DFT results

r²SCAN+SOC gives Ru4PtGa5 [P4/mmm, no. 123] a ΔHf of -0.39 eV/atom.